{"compound": "barium superoxide", "space_group": "C2, monoclinic", "method": "DFT-r2SCAN", "electron mass (along b) [m_e]": 10, "electron mass (at 7° from c) [m_e]": 26}
{"compound": "RbBaAs", "space_group": "Pnma, orthorhombic", "method": "r2SCAN+rVV10", "electron mass (along a) [m_e]": 0.19, "electron mass (along b) [m_e]": 0.29, "electron mass (along c) [m_e]": 0.31}
{"compound": "Nb2FePtSn2", "space_group": "I-42d, tetragonal", "method": "DFT-r2SCAN", "electron mass (in the ab plane) [m_e]": 0.31, "electron mass (along c) [m_e]": 0.33}
{"compound": "Li4PtGeO6", "space_group": "C2, monoclinic", "method": "DFT-r2SCAN", "electron mass (at 6° from [101]) [m_e]": 2.4, "electron mass (along b) [m_e]": 4.3, "electron mass (at 6° from [10−1]) [m_e]": 6.6}
{"compound": "Y2TiS5", "space_group": "Pnma, orthorhombic", "method": "DFT-r2SCAN", "electron mass (along b) [m_e]": 2.9, "electron mass (along a) [m_e]": 5.5, "electron mass (along c) [m_e]": 8.2}
{"compound": "K3NpPu3Te8", "space_group": "R-3m, rhombohedral", "method": "r2SCAN+rVV10", "electron mass (in the ab plane) [m_e]": 3.1}
{"compound": "RbLiTiSe3", "space_group": "C2/c", "method": "r2SCAN+rVV10", "electron mass (at 12° from [101]) [m_e]": 0.62, "electron mass (at 11° from [10−1]) [m_e]": 1.2}
{"compound": "iron borate", "space_group": "P2_1/c, monoclinic", "method": "r2SCAN+U", "electron mass (at 3° from a) [m_e]": 28, "electron mass (at 3° from the normal to the ab plane) [m_e]": 40, "electron mass (along b) [m_e]": 48}
{"compound": "Cs2PtHgH6", "space_group": "P-3m1, trigonal", "method": "DFT-r2SCAN", "electron mass (in the ab plane) [m_e]": 0.93, "electron mass (along c) [m_e]": 1.0}
{"compound": "K2(PF6)Br", "space_group": "C2/m, monoclinic", "method": "DFT-r2SCAN", "electron mass (along b) [m_e]": 0.48, "electron mass (at 2° from a) [m_e]": 0.50, "electron mass (at 2° from the normal to the ab plane) [m_e]": 0.65}
{"compound": "Li2CaOsO6", "space_group": "P2_1/c, monoclinic", "method": "DFT-r2SCAN", "electron mass (at 12° from a) [m_e]": 0.60, "electron mass (along b) [m_e]": 0.76, "electron mass (at 12° from the normal to the ab plane) [m_e]": 0.99}
{"compound": "Tl3LaTm2Se6", "space_group": "C2/m, monoclinic", "method": "r2SCAN+rVV10", "electron mass (at 7° from a) [m_e]": 0.57, "electron mass (along b) [m_e]": 0.96, "electron mass (at 7° from the normal to the ab plane) [m_e]": 1.0}
{"compound": "Ag2CuCoO4", "space_group": "P2/m, monoclinic", "method": "r2SCAN+U", "electron mass (at 4° from the normal to the bc plane) [m_e]": 0.36, "electron mass (along b) [m_e]": 1.0, "electron mass (at 4° from c) [m_e]": 1.6}
{"compound": "C16H12CoN2O4", "space_group": "Cc", "method": "r2SCAN+rVV10", "electron mass (at 15° from the normal to the ab plane) [m_e]": 0.52, "electron mass (at 15° from a) [m_e]": 3.8, "electron mass (along b) [m_e]": 14}
{"compound": "Na2PtTe2", "space_group": "Cmc21", "method": "r2SCAN+rVV10", "electron mass (along a) [m_e]": 0.21, "electron mass (along c) [m_e]": 1.2, "electron mass (along b) [m_e]": 4.0}
{"compound": "VSeBr", "space_group": "C2/m, monoclinic", "method": "r2SCAN+rVV10", "electron mass (along b) [m_e]": 2.8, "electron mass (along c) [m_e]": 2.8, "electron mass (normal to the bc plane) [m_e]": 38}
{"compound": "Sr3GeS4", "space_group": "Pmmm, orthorhombic", "method": "r2SCAN+rVV10", "electron mass (along b) [m_e]": 0.083, "electron mass (along a) [m_e]": 1.8}
{"compound": "scheelite-type CaMoO4", "space_group": "I41/a", "method": "DFT-r2SCAN", "electron mass (in the ab plane) [m_e]": 2.5, "electron mass (along c) [m_e]": 5.2}
{"compound": "C22H12Cl2N2O", "space_group": "P-1, triclinic", "method": "r2SCAN+rVV10", "electron mass (at 7° from [1−10]) [m_e]": 2.5, "electron mass (at 24° from [11−1]) [m_e]": 12, "electron mass (at 18° from c) [m_e]": 15}
{"compound": "TlCuSc2S4", "space_group": "Cmcm", "method": "DFT-r2SCAN", "electron mass (along a) [m_e]": 0.40, "electron mass (along b) [m_e]": 1.4, "electron mass (along c) [m_e]": 2.3}
{"compound": "GdBi3V4O16", "space_group": "C222", "method": "DFT-r2SCAN", "electron mass (along a) [m_e]": 0.83, "electron mass (along b) [m_e]": 6.9}
{"compound": "ordered Ba0.5Sr0.5As", "space_group": "P-62m, hexagonal", "method": "r2SCAN+rVV10", "electron mass (in the ab plane) [m_e]": 0.91, "electron mass (along c) [m_e]": 0.086}
{"compound": "C18H16CuNa2O16", "space_group": "P-1", "method": "r2SCAN+rVV10", "electron mass (at 18° from a) [m_e]": 26, "electron mass (at 20° from the normal to the ab plane) [m_e]": 42}
{"compound": "Zn2Pt3O8", "space_group": "C2/m, monoclinic", "method": "DFT-r2SCAN", "electron mass (at 18° from the normal to the ab plane) [m_e]": 0.54, "electron mass (at 18° from a) [m_e]": 2.7, "electron mass (along b) [m_e]": 3.0}